At the PBEsol level, Pb2Rb2STe2 in No. 12 shows a reciprocal of the direction-averaged inverse hole effective mass of 0.480 m0, an isotropic shear modulus μ (Hill approximation) of 4.82 GPa, a VRH-averaged elastic modulus E of 13.13 GPa, a Γ-point frequency of the computational cell's topmost phonon branch of 206.9 cm^-1, a Hill-averaged Poisson ratio of 0.362 and a longitudinal sound speed in the polycrystalline material of 2.081 km/s. At the HSE06 level, tetragonal MoB (+1.6% (100) biaxial strain, out-of-plane dimension fixed) (remark: without LO-TO splitting) shows a maximum zone-center phonon frequency (no LO-TO splitting) of 671 cm^-1. According to LDA, GaAlAsBi in No. 160 has an average DOS within approximately ±0.2 eV of the Fermi level of 0.066 states/eV per atom. At the PBEsol+DMFT level, Sn2MnCr3 in No. 99 shows a calculated electronic band gap of 0.00 eV.